Calculated properties

| Formula | Space group | Functional | Result |
|---|---|---|---|
| EuGeSbO₆ | P312 | r²SCAN | Vzz(Ge) 1.23 ×10²¹ V/m²; η of the EFG at Ge 0.12; magnitude of e²qQ/h at the Ge site 5.81 MHz; highest pure quadrupole resonance frequency of germanium 0.967 MHz; Vzz(Sb) 4.41 ×10²¹ V/m²; η of the EFG at Sb 0.02 |
| Hg₂CuCaF₈ | P1̄ | HSE06 | largest magnitude of the magnetisation integrated over one Cu-centred atomic sphere 0.81 Bohr magnetons |